With r2SCAN with semicore states, we obtain for a Zn atom (bonded to 3 O at 1.82 to 2.04 Å) in amorphous In-Ga-Zn oxide (In:Ga:Zn = 1:1:2) (defect-free, quenched sample 4) (remark: such values missed their lab check; a learned potential made the glass) an electric quadrupole interaction constant C_Q(⁶⁷Zn) of 49.6 MHz.

With B3LYP-D4/C-PCM, we obtain for the aqueous cleavage of the Si-O bond of Si(NH2)3-OSiH3 (a cluster model of silicon oxynitride) by OH⁻ (3 further explicit waters, etchant at 1 mol/L, associative path) (remark: this method missed its lab check) an increase in Gibbs energy at 25 °C across the pair of points setting the barrier in ωB97M-V of 71.8 kJ mol⁻¹.

With HSE06 (partly with r2SCAN force constants) + T-matrix and Boltzmann transport, we obtain for the point defect Sb(Ga) in corundum-type gallium oxide (neutral, 1e20 defects/cm³) (remark: the same calculation in r2SCAN missed its lab check) a ⟨τph-def⁻¹⟩ at 1.5 THz (IFC perturbation only) of 1.4 ns⁻¹, a ⟨τph-def⁻¹⟩ at 2 THz (IFC perturbation only) of 4.6 ns⁻¹, a ⟨τph-def⁻¹⟩ at 3 THz (IFC perturbation only) of 38 ns⁻¹, a ⟨τph-def⁻¹⟩ at 4 THz (IFC perturbation only) of 96 ns⁻¹, a ⟨τph-def⁻¹⟩ at 6 THz (IFC perturbation only) of 43 ns⁻¹ and a ⟨τph-def⁻¹⟩ at 8 THz (IFC perturbation only) of 110 ns⁻¹.

Calculations on an O atom (bonded to 3 In and 1 Ga; 2.83 Å from the defect) (the higher in shift of 2 such) at an O vacancy holding one H (charge +1; as H on metal; the missing O was bonded to 4 In; nearest metals In at 2.0 Å, In at 2.3 Å, In at 2.6 Å, In at 2.7 Å and Ga at 3.4 Å) in amorphous phase of In-Ga-Zn-O with 10:1:1 cation stoichiometry with r2SCAN (remark: not checked against measurements; a learned potential made the glass; without the cell's charged background, about 0.2 eV higher per unit of positive charge; with the core hole its sign may differ) yield an O 1s binding energy shift in the initial-state approximation, relative to the O mean in the pristine film of 0.34 eV and an initial-state ΔBE(O 1s) vs. the same atom without the defect of 0.10 eV.

With B2GP-PLYP-D3(BJ)//ωB97X-D3(BJ), we obtain for gaseous RhCp(OH2) (name: aqua(cyclopentadienyl)rhodium) (remark: the singlet is spin-contaminated, so the true gap is probably about twice this) an electronic energy difference (singlet minus triplet) of 0.26 eV.

With r2SCAN + Boltzmann transport with a constant mean free path, we obtain for ZrSi2-type hafnium digermanide (r2SCAN structure, axes c < a < b) (remark: this method missed its lab check; so anisotropic that a polycrystal's value can lie far from the mean) an apparent carrier concentration from the magnitude of the mean Hall coefficient at 295 K of 0.304 ×10²² cm⁻³ and a Hall mobility per nm of mean free path at 295 K of 9.27 cm² V⁻¹ s⁻¹.

With r2SCAN+rVV10, we obtain for polar orthorhombic (Pca21) HfO2 with Y on 3.12% of the cation sites and Ta on 3.12% of the cation sites (stress-free, one quasi-random Hf30YTaO64 cell, uniform polarization reversal with the polar and spacer layers swapping roles) a mean distance moved by the anions relative to the cations of 0.572 angstrom and a path-averaged effective charge of an anion of -1.95 e.

With transition-state theory on r2SCAN+rVV10, we obtain for the reaction RuO4 → RuO4* (between the inhibitors) at a full inhibitor layer of butylamine (bound by BuNH2 → C4H10N* + ½ H2; 6.1 per nm²) on clean (111) facet of Cu (1.48 nm² cell, gas at 10 Pa) (remark: not checked against measurements; from a constrained structure, not a true saddle; the adsorbed precursor is ionized, so this holds only at about one per cell; the top may be a constrained point on the way into the layer; with estimated vibrations) a log10 A (s⁻¹), reaction from the adsorbed state, 250 °C of 12.1 and a decadic logarithm of the rate coefficient in s⁻¹ for reaction out of the adsorbed state at 250 °C of -0.4.

With rev-vdW-DF2//r2SCAN+rVV10, we obtain for the reaction O-H* + Mo(NtBu)2(NMe2)2 → O-Mo(NtBu)2(NMe2)* + HNMe2 (Mo(NtBu)2(NMe2)2 = bis(tert-butylimido)bis(dimethylamido)molybdenum) on SiOCH model surface of methylated a-SiO2 (2.8 Si-CH3/nm², 1.4 OH/nm²) (1.45 nm² cell) (remark: not checked against measurements; one patch of a glass that a learned potential made; the slab may have a lower form) a reaction energy from the separated reactants to the adsorbed products of -1.60 eV, an energy of the separated products relative to the separated reactants of -0.85 eV and a desorption energy of the gaseous by-product of 0.75 eV.

With HSE06, we obtain for Cl interstitial in amorphous InGaZnO4 (at a site where it rests at charge -1 as a chloride ion, with Cl bonded to In at 2.47 Å, In at 2.68 Å, Zn at 2.70 Å, In at 2.82 Å, Fermi level at the conduction band minimum, against ½Cl2) (remark: a learned potential made the glass; not checked against measurements; one site in one model) an E_f (q = -1) of -0.55 eV.

Calculations on an ordered monolayer of the thiol C10H5F17S (R-SH → RS* + ½ H2, R = 1H,1H,2H,2H-perfluorodecyl) on clean TiN(100) (3.2 molecules per nm², 2 per cell) with optB88-vdW on rev-vdW-DF2 geometries (remark: not checked against measurements; noisy by about 0.05 eV) yield a bare-substrate work function of 3.19 eV.

With scalar-relativistic ωB97M-V, we obtain for an isolated neutral Rb–Ir atom pair (lowest electronic state found, relative to the separate atoms) (remark: not checked against measurements; lacks spin-orbit coupling, which matters here) a pair potential V(r) at r = 1.8 Å of 4.092 eV, a pair potential V(r) at r = 2 Å of 0.989 eV, a pair potential V(r) at r = 2.2 Å of -0.467 eV and a pair potential V(r) at r = 2.4 Å of -1.187 eV.

Calculations on H(i)-Ag(Si) in diamond cubic silicon (Fd-3m) (charge -1, spin 1/2, about Cs symmetry, nucleus: Ag with 1 H at 1.76 Å and 4 Si at 2.36 to 2.79 Å, part of the defect, 2.45 Å from the atom with the most spin) with HSE06 (remark: transition-metal guests' couplings missed their lab check; not fully relaxed; the orbital term is left out, and may be large) yield an axial component b of the ¹⁰⁷Ag hyperfine tensor (A∥ = A_iso + 2b) of -17.3 MHz.

Calculations on a Ti atom (bonded to 4 I, and to 2 O of the surface) of intact adsorbed TiI4 on a-Al2O3 (7.2 OH/nm²) (coverage 0.90 per nm²) with HSE06 ΔSCF on r2SCAN+rVV10 geometries (remark: not checked against measurements; one small patch, and a learned potential made the glass; the surface is metastable, as it has a lower form; partly dissociated, with a bond stretched by over 18%; a bond of the surface opens; less sure for a transition metal in a compound) yield a core-level Ti 2p3/2 binding-energy shift (relative to Ti bonded to 4 I in gaseous titanium tetraiodide) of -1.01 eV.

Calculations on a single Cu adatom on Ta(110) under 1.5% of biaxial tension with r2SCAN+rVV10 yield a nearest-neighbour distance to Ta at the saddle point for the most facile hop of 2.51 angstrom, a hTS of the easiest hop (zero at the clean surface's outermost atom) of 1.97 angstrom, a Bader charge at the transition state of the lowest-barrier hop of -0.43 e and an absolute value of the Hirshfeld-projected spin moment on the adatom, easiest-hop TS of 0.00 μ_B.

Calculations on a Rh adatom on Mo(100) with PBEsol (remark: the same calculation in r2SCAN+rVV10 missed its lab check on barriers; a lower route may have been missed) yield an activation energy for adatom hopping along the easiest direction of 1.074 eV and an Ed (hopping, second easiest direction) of 1.120 eV.

With r2SCAN, we obtain for a Ga atom (bonded to 4 O; 3.21 Å from the defect) at interstitial H (charge +1; as a hydroxyl; nearest metals Ga at 2.5 Å, In at 2.7 Å, Ga at 2.8 Å, In at 3.1 Å and Ga at 3.2 Å) in amorphous phase of In-Ga-Zn-O with 1:4:1 cation stoichiometry (remark: such values missed their lab check; a learned potential made the glass; the sign means little, as η is near 1) a ⁷¹Ga quadrupole coupling C_Q (eQV_zz/h) of -14.1 MHz and an electric field gradient asymmetry parameter of 0.95.

With HSE06, we obtain for the point defect Ta(Si) in 4H-silicon carbide (on the quasi-cubic site of Si, net spin 0 μB at charge +1 and 1 μB at charge 0) (remark: such values missed their lab check) an emission bandwidth at 0 K for hole capture by a center of charge 0 of 0.33 eV.

With ωB97M-V//ωB97X-D3(BJ), we obtain for gaseous RuS (name: ruthenium monosulfide) (remark: a ground state's spin is unsure) a cation relaxation energy (E_relaxed − E_neutral geometry) of -0.02 eV.

With harmonic transition-state theory on r2SCAN+rVV10//rev-vdW-DF2, we obtain for the reaction Ru(C2H5)Cp(CO)2* → RuCp(CO)2* + C2H5* on Ru(0001) precovered with 7.5 NH per nm² (1.59 nm² cell) (remark: the same calculation in rev-vdW-DF2 missed its lab check on clean surfaces' barriers; may be too fast, as any rise to the separated fragments isn't counted) a log₁₀ of the forward rate constant kf (s⁻¹) at 200 °C of 3.2, a log₁₀ of the forward rate constant kf (s⁻¹) at 300 °C of 4.8, a log₁₀ of the forward rate constant kf (s⁻¹) at 400 °C of 6.0 and a log10 of the reactive sticking probability at 300 °C, assuming no blocking by the layer of 0.0.

Calculations on the reaction AlBr* + H* → Al* + HBr* on Al-terminated γ-TiAl(110) with optB88-vdW//rev-vdW-DF2 (remark: this method puts whole depositions too far uphill) yield a ΔE_rxn (species adsorbed separately) of 2.53 eV.

Calculations on the gas-phase EI fragmentation MoO2H + e⁻ → [Mo(O)H]⁺ + O + 2e⁻ with B2GP-PLYP-D3(BJ)//ωB97X-D3(BJ) (remark: not checked against measurements) yield a reaction threshold energy from thermochemistry at 0 K of 14.51 eV.

With ωB97X-D3(BJ), we obtain for the gas-phase reaction Si(CH3)3(OCH3) + SiH(OSiH3)3 → Si(CH3)3(Si(OSiH3)3) + CH3OH (second reactant: a molecular model of a hydride; surface modeled: silica) an entropy change of the reaction at 298 K and 1 bar of -6.6 J/(mol K) and a zero-point energy correction to the reaction enthalpy of 2.4 kJ mol⁻¹.

With RPBE ΔSCF on r2SCAN+rVV10 geometries, we obtain for an N atom (bonded to 2 C and Si) of intact adsorbed SiMe2(NMe2)2 on clean (001) face of TiSi2 in the C54 structure (coverage 0.64 per nm²) (remark: its lab check passed, but had no case like this; the thin slab distorts; the surface is metastable, as it has a lower form; the hole is probably overscreened in this small cell) a binding energy of the N 1s photoemission line (zero at the Fermi level, calibrated using one measured line) of 399.52 eV.